Formula, Theory, Remark, Thermochemical threshold energy at 0 K [eV]
gas-phase dissociative electron attachment e⁻ + ZrCp2Cl → ZrCp2⁻ + Cl, ωB97M-V//ωB97X-D3(BJ), not checked against measurements, 5.01